a substrate-free ZrO2 film 8 cation layers thick, cut parallel to the (112) plane of the tetragonal P42/nmc crystal (indices based on a 3.6 × 3.6 × 5.2 Å unit cell, Cl substituted for 1 O per 37 Å² on each face, 2 Cl per O removed) was studied in r2SCAN+rVV10 (remark: not checked against measurements; it may have no barrier to the lower form; only metastable), where its cation Bader charge averaged over cation layer 1 on both sides (layer 1 = outermost) equals 2.61 e, its cation Bader charge averaged over cation layer 2 on both sides (layer 1 = outermost) equals 2.67 e, its cation Bader charge averaged over cation layer 3 on both sides (layer 1 = outermost) equals 2.69 e and its cation Bader charge averaged over cation layer 4 on both sides (layer 1 = outermost) equals 2.69 e.
Within RPBE//rev-vdW-DF2, the reaction Si3H8* → SiH3SiH2* + SiH3* on Si-terminated NbSi2(10-12) (remark: it probably has a faster way to split; no saddle was found on the path) is found to have an energy barrier of the proposed pathway from the adsorbed reactant of 0.00 eV and an E_a,app along the proposed path (gas-phase reactant as reference) of -0.15 eV.
Within HSE06, an adatom of F on free-standing monolayer GeS (puckered) (remark: not checked against measurements) is found to have an E_f(q = 0), F2 gas reference of -2.16 eV.
Within ωB97M-V/C-PCM//B3LYP-D4, the breaking of the Ti-O bond in a cluster model of TiO2, TiF3-OTi(OH)3, on reaction with HCl in the aqueous phase (pathway with the new ligand coordinating to the metal first, 3 additional explicit waters, preformed etchant complex at 1 mol/L) (remark: this method missed its lab check; the change with temperature is unreliable; the metal has fewer neighbors than in many solids, so may react far more easily than its film; the metal may hold too few waters; ωB97M-V's barriers on metals are below measured ones; forms with a further bridge, which can be much lower, were left out) is found to have a log10 of the reaction rate per bond in 1/s from the Eyring equation at 80 °C with the preassociated etchant complex at 1 M of 4.5.
F2 on clean Si0.5Ge0.5(100)-p(2×2) with buckled dimers (coverage 0.82 per nm², reacted: split into 2 × F (on Si), 1 F-F bond opened) was studied in r2SCAN+rVV10 (remark: one random arrangement of the alloy), where its dispersion component of the adsorption energy from the nonlocal correlation functional equals -0.07 eV.
Within r2SCAN, a complex of the O self-interstitial and a Ge atom occupying a Si lattice site in α-quartz silicon(IV) oxide (space group P3221) (charge state +2, C1 symmetry) is found to have a bond length r(O–O) in the defect center of 1.223 Å and a total spin moment m_spin of 2 μB.
Within r2SCAN+rVV10, wurtzite AlN with Mg on 16.7% of the cation sites and Ta on 8.33% of the cation sites ((0001) film at -1% biaxial strain, one quasi-random Al36Mg8Ta4N48 cell, single domain) (remark: not checked against measurements) is found to have a stress-form piezoelectric constant (e33) of 1.57 C/m², a stress-form piezoelectric constant (e31) of -0.62 C/m², a stress-form piezoelectric constant (e15) of -0.35 C/m² and an e31,f of -1.20 C/m².
zinc blende Al0.83Sc0.17N with Y on 4.17% of the cation sites (stress-free, one quasi-random Al38Sc8Y2N48 cell) was studied in r2SCAN+rVV10, where its volume per cation equals 22.55 Å^3.